| Crystal | Space group | Case | Theory | Remark | Result |
|---|---|---|---|---|---|
| LaRhPdP2 | P4/nmm | (100) surface, 8.4 Å film | TM | - | work function φ 4.01 eV |
| In2Al2PAs3 | Amm2 | neutral Al-on-P antisite, 32-atom cell, from the pure elements | HSE06 hybrid DFT | doubtful: it includes the strain energy of another functional's geometry | defect formation enthalpy ΔHf 3.35 eV |
| Cu2Sb4Sr3Zn2 | P-3m1 | Ga_Zn, 1 in 6 | r2SCAN meta-GGA | - | ΔE_sub 0.68 eV |
| 2H-molybdenum(IV) sulfide | - | Li_Mo, 1 in 8 | optB88-vdW | - | largest local magnetic moment (spin contribution) 0.109 Bohr magnetons |
| CsCdAs | - | (100) film, about 9 Å thick (on the ordered crystal's own axes) | HSE06 hybrid DFT | - | CBM depth below vacuum 2.16 eV |
| Hf3AlN | Cmcm | Pb substituting for Hf (14-fold site), 1 in 18 | r2SCAN meta-GGA | - | a-axis lattice constant 3.266 Å; b-axis lattice constant 11.40 Å; length of lattice vector c 9.033 Å; average distance from the impurity site to the 2 nearest atoms 2.509 Å; atomic volume change ΔΩ/Ω0 1.243 % |
| AlGa3Pd2Sc3 | P-6 | - | MS-PBEl | - | electronic DOS in a window of about ±0.4 eV centered on the Fermi energy 0.381 states/eV per atom |
| InNi3 | P6_3/mmc | - | AM05 | - | magnetization M 0.11 μ_B/atom |
| TiTaWAl | F-43m | Nb substituting for Ti, 1 in 8 | optB88-vdW | doubtful | electronic DOS in a window of about ±0.4 eV centered on the Fermi energy 0.786 states/eV per atom |
| RhPt2Bi4 | C2/m | neutral Rh-on-Bi antisite (5-fold site), 28-atom cell | r²SCAN+SOC | - | electronic DOS in a window of about ±0.4 eV centered on the Fermi energy 0.596 states/eV per atom |
| VIr2Zn | P4/mmm | - | r²SCAN+SOC | - | V/N 13.7 A^3/atom |
| As2Ni7Te | I4/mmm | - | TASK | - | electronic DOS in a window of about ±0.4 eV centered on the Fermi energy 0.668 states/eV per atom |
| O4Sn3Zn | Amm2 | free-standing 2D crystal, 2 layers | HSE06+D3 | doubtful | IP 4.59 eV |
| Co2Ni3Pd3 | P2/m | - | PBEsol+SOC | - | electronic DOS in a window of about ±0.4 eV centered on the Fermi energy 1.280 states/eV per atom; largest local magnetic moment (spin contribution) 1.840 Bohr magnetons; max. abs. orbital moment on a single atom 0.075 Bohr magnetons |
| In7Pd3 | Im-3m | Ni_Pd, 1 in 12 | BEEF-vdW | doubtful: it includes the strain energy of another functional's geometry | ΔE_sub 0.83 eV |
| InAl2Sb3 | Imm2 | (010) surface, 20.0 Å film | DFT-LDA | - | IP 4.73 eV |